We ran r2SCAN+D3(BJ) on TiWO5 in #107 (keeping the SnWO5 lattice) (remark: doubtful) and found that its electron effective mass is 0.44 mₑ.

When hexagonal boron nitride (+1% uniaxial deformation along [0001]) is calculated with optB88-vdW, the electron effective mass is 0.51 mₑ.

When In3GaSe3S in #156 (-2.4% (0001) biaxial strain, out-of-plane dimension fixed) is calculated with PBE+D3(BJ), the electron effective mass is 0.11 mₑ.

We ran PBE on SnGeSi2O8 in #143 ((0001) in-plane biaxial strain of +0.8%) and found that its electron effective mass is 0.65 mₑ.